Calculated properties

PET-OMat-S (machine-learned potential) run on Ag2As2S3Se2Te (space group #8) (remark: doubtful: the cell and its end members may not have kept one structure) finished: ΔH_mix relative to Ag2As2S3Te3 (Cm) and Ag2As2S3Se3 (Cm) = -1.094 meV per atom